DFT results

* DyMn2O5 in Pbam, orthorhombic, (1 0 0) surface, top layer O, then O and Dy and, on the other side, top layer 2 O, then Dy: r2SCAN+U average surface energy 1.24 J/m^2, isotropic part of the mean tensile surface stress -1.3 N/m
* YNiC2 in Amm2, orthorhombic, (0 1 1) surface, top layer a half-occupied layer of Y, then C and, on the other side, top layer a half-occupied layer of Y, then Ni: r2SCAN meta-GGA average surface energy 2.15 J/m^2, isotropic part of the mean tensile surface stress 0.1 N/m
* La2Zn17 in R-3m, rhombohedral, (11-20) surface, top layer La2Zn5, then 2 Zn and, on the other side, top layer 2 Zn, then Zn: r2SCAN meta-GGA average surface energy 1.18 J/m^2, isotropic part of the mean tensile surface stress 1.1 N/m
* Hf3InB in Pm-3m, (111) surface, ending in B over Hf3In and, on the other side, ending in Hf3In over B: r2SCAN meta-GGA average surface energy 2.36 J/m^2, isotropic part of the mean tensile surface stress 2.1 N/m
* SrMg11Ag in C2/m, monoclinic, (0 1 0) surface, top layer SrMgAg, then 2 Mg and, on the other side, top layer 2 Mg, then 2 Mg and 2 Mg: r2SCAN meta-GGA average surface energy 0.81 J/m^2, isotropic part of the mean tensile surface stress 0.4 N/m
* LaTi2Al20 in Fd-3m, cubic, (1 1 1) surface, top layer La, then 3 Al and, on the other side, top layer 3 Al, then 3 Al and 6 Al: r2SCAN meta-GGA average surface energy 1.16 J/m^2, isotropic part of the mean tensile surface stress 1.9 N/m
* SrIr2P2 in P3221, trigonal, (10-11) surface, top layer P, then Ir and, on the other side, top layer SrIr, then P: r2SCAN meta-GGA average surface energy 1.40 J/m^2, isotropic part of the mean tensile surface stress 0.5 N/m
* Ba6Ga5N in R-3c, (10-11) surface, ending in Ga over Ga, Ba, BaGa (out of Ba2Ga) and Ba and, on the other side, ending in Ba (out of Ba2Ga) over Ba and N: r2SCAN meta-GGA average surface energy 0.63 J/m^2, isotropic part of the mean tensile surface stress 0.4 N/m
* Bi14Mo5O36 in C2, monoclinic, (1 0 0) surface, top layer O, then BiO and, on the other side, top layer BiO, then O: r2SCAN meta-GGA average surface energy 0.41 J/m^2, ESS − EV (filled surface states) 0.11 eV, isotropic part of the mean tensile surface stress -0.3 N/m
* Ag3PO4 in I-42m, (112) surface, ending in O over Ag3P and, on the other side, ending in 3 O over Ag3P: r2SCAN meta-GGA average surface energy 0.43 J/m^2, isotropic part of the mean tensile surface stress 1.1 N/m
* Ca5Ni15B4 in P63/mmc, hexagonal, (10-11) surface, top layer Ca, then 3 Ni and, on the other side, top layer CaNi, then B: r2SCAN meta-GGA average surface energy 1.79 J/m^2, isotropic part of the mean tensile surface stress 1.4 N/m
* MgHg4Se5 in I-4m2, tetragonal, (1 0 3) surface, top layer Hg, then Se, Hg, Se, Hg, Se and Mg and, on the other side, top layer Se, then Hg and Se: r2SCAN+rVV10 average surface energy 0.55 J/m^2, isotropic part of the mean tensile surface stress 0.0 N/m
* BeZnSi2As4 in I-4, (101) surface, ending in half a plane of As over Zn and, on the other side, ending in half a plane of As over Be: r2SCAN meta-GGA average surface energy 0.97 J/m^2, depth of empty surface states below the conduction band minimum 0.82 eV, isotropic part of the mean tensile surface stress 2.3 N/m
* Bi2AlSe2BrCl4 in P-1, triclinic, (1 0 1) surface, top layer a half-occupied layer of Br, then Cl: r2SCAN+rVV10 average surface energy 0.18 J/m^2, isotropic part of the mean tensile surface stress 0.1 N/m
* MnV2O4 in I41/a, (001) surface, ending in half a plane of Mn over 2 O: r2SCAN+U average surface energy 1.43 J/m^2, ESS − EV (filled surface states) 0.21 eV, isotropic part of the mean tensile surface stress 1.4 N/m
* Sc2NiAl8 in P4/mmm, (100) surface, ending in Sc2NiAl3 over 5 Al and, on the other side, ending in 5 Al over Sc2NiAl3: r2SCAN meta-GGA average surface energy 1.54 J/m^2, isotropic part of the mean tensile surface stress 1.6 N/m
* HfNbGaC in P-3m1, trigonal, (10-11) surface, top layer Hf, then C and, on the other side, top layer Ga, then Nb and C: r2SCAN meta-GGA average surface energy 2.23 J/m^2, isotropic part of the mean tensile surface stress 1.7 N/m
* La2RhBi4 in P-4m2, tetragonal, (1 0 0) surface, top layer LaRhBi2, then LaBi2 and, on the other side, top layer LaBi2, then LaRhBi2: r2SCAN+rVV10 average surface energy 0.94 J/m^2, isotropic part of the mean tensile surface stress 0.9 N/m
* EuAl2Ge in Pnma, orthorhombic, (1 0 0) surface, top layer Al, then Al and, on the other side, top layer EuAl, then Ge: r2SCAN meta-GGA average surface energy 1.10 J/m^2, isotropic part of the mean tensile surface stress 1.0 N/m
* Sr4RhO6 in R-3c, rhombohedral, (02-21) surface, top layer O, then O, Sr2O (out of Sr2O2) and O and, on the other side, top layer O (out of Sr2O2), then Sr2Rh: r2SCAN meta-GGA average surface energy 1.24 J/m^2, isotropic part of the mean tensile surface stress 0.5 N/m
* Tb2CoGa8 in P4/mmm, tetragonal, (1 0 0) surface, top layer Tb2CoGa3, then 5 Ga and, on the other side, top layer 5 Ga, then Tb2CoGa3: r2SCAN meta-GGA average surface energy 1.08 J/m^2, isotropic part of the mean tensile surface stress 2.0 N/m
* Mn5GaSe8 in F-43m, cubic, (1 1 1) surface, top layer a half-occupied layer of Se, then Se and 3 Mn and, on the other side, top layer a half-occupied layer of Se, then Ga: r2SCAN meta-GGA average surface energy 0.54 J/m^2, isotropic part of the mean tensile surface stress 0.6 N/m
* LaPd4Sb in Cmmm, orthorhombic, (1 1 0) surface, top layer LaPd, then Pd and, on the other side, top layer Pd, then PdSb: r2SCAN meta-GGA average surface energy 1.26 J/m^2, isotropic part of the mean tensile surface stress 1.5 N/m
* Zr6ON in R32, rhombohedral, (0001) surface, top layer 3 Zr, then O, 3 Zr and N and, on the other side, top layer O, then 3 Zr and N: r2SCAN meta-GGA average surface energy 1.92 J/m^2, isotropic part of the mean tensile surface stress 0.7 N/m
* C15 ScIr2, (1 1 1) surface, top layer a half-occupied layer of Sc, then Ir and, on the other side, top layer a half-occupied layer of Sc, then 3 Ir: r2SCAN meta-GGA average surface energy 2.27 J/m^2, isotropic part of the mean tensile surface stress 2.1 N/m
* Ba7Al4Ge9 in Fmm2, orthorhombic, (1 3 1) surface, top layer Ge, then Ge and Ba and, on the other side, top layer Ba, then Ba and BaAlGe: r2SCAN meta-GGA average surface energy 0.63 J/m^2, isotropic part of the mean tensile surface stress 0.7 N/m
* MnFeCo2 in P4/mmm, (100) surface, ending in MnFe over 2 Co and, on the other side, ending in 2 Co over MnFe: r2SCAN meta-GGA average surface energy 2.53 J/m^2, isotropic part of the mean tensile surface stress 1.4 N/m
* LuYO3 in C2, monoclinic, (1 1 -1) surface, top layer Lu2YO3, then LuO3 and, on the other side, top layer O, then YO, O and 2 Y: r2SCAN meta-GGA average surface energy 1.41 J/m^2, ESS − EV (filled surface states) 0.32 eV, depth of empty surface states below the conduction band minimum 0.75 eV, isotropic part of the mean tensile surface stress 0.4 N/m
* Cu2BeSnSe4 in I-4, (110) surface, ending in half a plane of Se over CuBe and, on the other side, ending in half a plane of Se over Se and CuSn: r2SCAN meta-GGA average surface energy 0.56 J/m^2, isotropic part of the mean tensile surface stress 0.8 N/m
* MnInCr4S8 in F-43m, cubic, (1 0 0) surface, top layer a half-occupied layer of In, then Cr2S2: r2SCAN meta-GGA average surface energy 0.65 J/m^2, isotropic part of the mean tensile surface stress 1.6 N/m
* BaRh2GaGe in I4mm, tetragonal, (0 0 1) surface, top layer a half-occupied layer of Ba, then Ge and, on the other side, top layer a half-occupied layer of Ba, then Ga: r2SCAN meta-GGA average surface energy 0.81 J/m^2, isotropic part of the mean tensile surface stress 0.3 N/m
* CuGePS in R3m, (0001) surface, ending in Cu over S and, on the other side, ending in P over Ge: r2SCAN meta-GGA average surface energy 0.54 J/m^2, isotropic part of the mean tensile surface stress -0.5 N/m